## Ga2Al2NP3 in Pm, #6
DFT-r2SCAN results
a-axis lattice constant: 7.440 angstrom
b-axis lattice constant: 3.689 angstrom
unit-cell parameter c: 10.32 angstrom

## Mg4Zn3 in R-3, #148, Cu-on-Mg substitution (CuMg) (next to 8 Mg and 6 Zn), site fraction 1/16
DFT-r2SCAN results
a-axis lattice constant: 12.25 angstrom
unit-cell parameter c: 5.665 angstrom
⟨d⟩ from the doped site to its 14 NNs: 2.980 angstrom
change in average atomic volume: -2.909 %

## WMoGe2Si2 in Amm2, #38
DFT-r2SCAN results
a-axis lattice constant: 4.616 angstrom
b-axis lattice constant: 4.621 angstrom
unit-cell parameter c: 7.993 angstrom
density: 9.375 g/cm3
average nearest-neighbor distance: 2.621 angstrom
separation of the closest pair of atoms: 2.612 angstrom

## InGa5Te4S2 in Cm
r²SCAN+D3(BJ) results
a-axis lattice constant: 17.37 angstrom
b-axis lattice constant: 3.973 angstrom
unit-cell parameter c: 10.41 angstrom
lattice parameter β (conventional cell): 107.3 deg

## ScZrN2 in P4/mmm
DFT-r2SCAN results
a-axis lattice constant: 3.213 angstrom
unit-cell parameter c: 4.530 angstrom

## Sc2Zr3C4 in C2/m, #12, Nb-on-Zr substitution (NbZr) (6-fold site), site fraction 1/9
DFT-r2SCAN results
a-axis lattice constant: 11.02 angstrom
b-axis lattice constant: 3.312 angstrom
unit-cell parameter c: 8.200 angstrom
⟨d⟩ from the doped site to its 6 NNs: 2.306 angstrom
change in average atomic volume: -1.662 %

## TiAu3Zn2 in P4/mmm, #123, Mg-on-Zn substitution (MgZn), site fraction 1/8
DFT-r2SCAN results
a-axis lattice constant: 3.075 angstrom
unit-cell parameter c: 10.29 angstrom
⟨d⟩ from the doped site to its 14 NNs: 2.952 angstrom
change in average atomic volume: 0.881 %

## In5GaP6 in P2, #3
DFT-r2SCAN results
a-axis lattice constant: 5.831 angstrom
b-axis lattice constant: 5.834 angstrom
unit-cell parameter c: 9.208 angstrom

## La3Pd2Si2N3 in I4/mmm, #139
DFT-r2SCAN results
a-axis lattice constant: 3.911 angstrom
unit-cell parameter c: 22.45 angstrom
density: 7.040 g/cm3
average nearest-neighbor distance: 2.187 angstrom
separation of the closest pair of atoms: 1.735 angstrom

## Y2Co3ZnGe4 in C222, #21, Sc-on-Y substitution (ScY), site fraction 1/6
DFT-r2SCAN results
a-axis lattice constant: 5.714 angstrom
b-axis lattice constant: 5.711 angstrom
unit-cell parameter c: 9.871 angstrom
⟨d⟩ from the doped site to its 17 NNs: 3.137 angstrom
change in average atomic volume: -0.995 %

## CeLaO2 in R-3m, #166, Y-on-La substitution (YLa), site fraction 1/7
DFT-r2SCAN results
a-axis lattice constant: 3.558 angstrom
unit-cell parameter c: 17.41 angstrom
⟨d⟩ from the doped site to its 6 NNs: 2.378 angstrom
change in average atomic volume: -1.425 %

## Cd5HgS4Te2 in P1
DFT-PBEsol results
a-axis lattice constant: 4.270 angstrom
b-axis lattice constant: 7.435 angstrom
unit-cell parameter c: 11.31 angstrom

## Cs2GeBr6 in Fm-3m, #225
DFT-HSE06 results
a-axis lattice constant: 10.99 angstrom
density: 4.090 g/cm3
average nearest-neighbor distance: 2.802 angstrom
separation of the closest pair of atoms: 2.490 angstrom

## NaFeSO4F in P-1, Se substituting for O (site 4 of 4), 1 in 16
DFT-r2SCAN results
a-axis lattice constant: 5.556 angstrom
b-axis lattice constant: 5.511 angstrom
unit-cell parameter c: 7.288 angstrom
average distance from the dopant site to its nearest neighbor: 2.137 angstrom
change in average atomic volume: 5.333 %

## Ta7Nb7V7C12P2 in R3, #146, two widely spaced dopants
DFT-r2SCAN results
a-axis lattice constant: 8.355 angstrom
unit-cell parameter c: 21.77 angstrom
closest separation of the P atom pair: 5.215 angstrom

## ZrRhAl5 in P4/mmm, #123
DFT-r2SCAN results
a-axis lattice constant: 4.177 angstrom
unit-cell parameter c: 6.757 angstrom

## Sc5Sb4Bi in Immm, #71, Sn-on-Sb substitution (SnSb) (site 2 of 2), Sn doping level: 25%
DFT-r2SCAN results
a-axis lattice constant: 4.150 angstrom
b-axis lattice constant: 5.918 angstrom
unit-cell parameter c: 21.03 angstrom
⟨d⟩ from the doped site to its 6 NNs: 2.957 angstrom
change in average atomic volume: 0.154 %

## Hf3Zr2Se7Te3 in P3m1
r²SCAN+D3(BJ) results
a-axis lattice constant: 3.823 angstrom
unit-cell parameter c: 31.98 angstrom

## majindeite (Mg2Mo3O8), La-on-Mo substitution (LaMo), site fraction 1/6
DFT-r2SCAN results
remark: doubtful: the cells may differ in a second way, such as a distortion that only some of them made, so their differences needn't come from the stated change
a-axis lattice constant: 5.932 angstrom
unit-cell parameter c: 10.07 angstrom

## Ir4InSe8 in I-4m2, #119
DFT-r2SCAN results
a-axis lattice constant: 7.519 angstrom
unit-cell parameter c: 10.63 angstrom

## BaCdP2O7 in P-1, F substituting for O (site 2 of 7), 1 in 28
DFT-HSE06 results
a-axis lattice constant: 5.709 angstrom
b-axis lattice constant: 7.383 angstrom
unit-cell parameter c: 7.604 angstrom
average distance from the dopant site to its nearest neighbor: 1.574 angstrom
change in average atomic volume: 3.287 %

## ZrPtIn5 in P4/mmm, #123, Fe-on-Pt substitution (FePt), site fraction 1/4
DFT-r2SCAN results
a-axis lattice constant: 4.592 angstrom
unit-cell parameter c: 7.321 angstrom
⟨d⟩ from the doped site to its 8 NNs: 2.699 angstrom
change in average atomic volume: -0.628 %

## ordered Sc0.5In0.5N in C2/c, #15, Cd-on-In substitution (CdIn), site fraction 1/8
DFT-r2SCAN results
a-axis lattice constant: 11.23 angstrom
b-axis lattice constant: 6.470 angstrom
unit-cell parameter c: 5.619 angstrom
⟨d⟩ from the doped site to its 6 NNs: 2.367 angstrom
change in average atomic volume: 0.289 %

## YPt2Sn in P63/mmc, #194
DFT-r2SCAN results
a-axis lattice constant: 4.526 angstrom
unit-cell parameter c: 9.090 angstrom
density: 12.31 g/cm3
average nearest-neighbor distance: 2.800 angstrom
separation of the closest pair of atoms: 2.735 angstrom

## Ba2RuRhGe2 in P-4m2, #115, Ni-on-Rh substitution (NiRh), site fraction 1/4
DFT-PBEsol results
a-axis lattice constant: 4.251 angstrom
unit-cell parameter c: 8.465 angstrom
⟨d⟩ from the doped site to its 4 NNs: 2.418 angstrom
change in average atomic volume: 0.108 %

## MgCu2-type ScNi2, Hf-on-Sc substitution (HfSc), site fraction 1/8
DFT-r2SCAN results
a-axis lattice constant: 6.853 angstrom
⟨d⟩ from the doped site to its 16 NNs: 2.863 angstrom
change in average atomic volume: -0.051 %

## TiCu2Ge in P4/mmm, #123, Si-on-Ge substitution (SiGe), Si doping level: 12.5%
DFT-r2SCAN results
a-axis lattice constant: 3.683 angstrom
unit-cell parameter c: 3.989 angstrom
⟨d⟩ from the doped site to its 12 NNs: 2.650 angstrom
change in average atomic volume: -0.535 %

## Ti3Pd5 in P4/mmm, In substituting for Ti (next to 9 Pd and 5 Ti), 8.33% In
DFT-r2SCAN results
a-axis lattice constant: 3.273 angstrom
unit-cell parameter c: 11.54 angstrom
⟨d⟩ from the doped site to its 14 NNs: 2.975 angstrom
change in average atomic volume: 0.679 %

## η-carbide-type Ti4Cu2O
DFT-r2SCAN results
a-axis lattice constant: 11.39 angstrom
experiment: a = 11.47 Å (E9_3)

## Ba2CaTeO6, slab model of the (110) surface, ~12 Å thick
DFT-PBEsol results
a-axis lattice constant: 5.918 angstrom
b-axis lattice constant: 8.369 angstrom
average nearest-neighbor distance: 2.121 angstrom
vertical distance between the top and bottom atoms: 11.19 angstrom

## Mg5La6Ag in Cmmm, #65
DFT-r2SCAN results
a-axis lattice constant: 5.589 angstrom
b-axis lattice constant: 16.78 angstrom
unit-cell parameter c: 7.879 angstrom

## ScPtAg in P4/nmm
DFT-r2SCAN results
a-axis lattice constant: 3.506 angstrom
unit-cell parameter c: 8.782 angstrom
density: 10.71 g/cm3
average nearest-neighbor distance: 2.756 angstrom
separation of the closest pair of atoms: 2.719 angstrom